Simulation summary

We ran DD-PBE0 on HSE06 geometries on the Nb_Zr-Sc_Zr associate in monoclinic zirconium oxide (charge +1, spin 1/2, about C1 symmetry, nucleus: Sc with 7 O at 2.12 to 2.31 Å, part of the defect, 2.2 Å from the atom with the most spin) (remark: transition-metal guests' couplings missed their lab check; a lower, rearranged state exists) and found that its ⁴⁵Sc isotropic hfc constant is -11.7 MHz and its ⁴⁵Sc dipolar hyperfine coupling constant T (A∥ = a_iso + 2T) is 0.58 MHz.
We ran hybrid DFT (HSE06) on the F_O-Sc_Hf associate in monoclinic hafnium dioxide (P2₁/c) (charge -1, spin 1/2, on the O site with 3 Hf at a mean 2.08 Å, about C1 symmetry, nucleus: Sc with 6 O at 2.05 to 2.31 Å and 1 F at 2.19 Å, part of the defect, 4.21 Å from the atom with the most spin) (remark: transition-metal guests' couplings missed their lab check) and found that its ⁴⁵Sc isotropic hfc constant is -0.16 MHz and its ⁴⁵Sc dipolar hyperfine coupling constant T (A∥ = a_iso + 2T) is -0.08 MHz.
We ran PBEsol on HSE06 geometries on F on C's site next to Sc on Si's site in 4H-SiC (P63mc) (4H polytype, charge -1, spin 1/2, on the hexagonal site of Si and the quasi-cubic site of C, about Cs symmetry, nucleus: Sc with 1 F at 2.02 Å and 3 C at 2.13 to 2.17 Å, part of the defect and with the most spin) (remark: transition-metal guests' couplings missed their lab check) and found that its ⁴⁵Sc isotropic hfc constant is 8.83 MHz and its ⁴⁵Sc dipolar hyperfine coupling constant T (A∥ = a_iso + 2T) is 23.0 MHz.
When Sc on Al's site next to Si on Al's site in wurtzite AlN (P63mc) (charge 0, spin 1/2, about C1 symmetry, nucleus: Sc with 4 N at 2.05 to 2.13 Å, part of the defect and with the most spin) is calculated with DD-PBE0 on HSE06 geometries (remark: transition-metal guests' couplings missed their lab check; the orbital term is left out, and may be large), the ⁴⁵Sc isotropic hfc constant is 70.3 MHz and the ⁴⁵Sc dipolar hyperfine coupling constant T (A∥ = a_iso + 2T) is 35.8 MHz.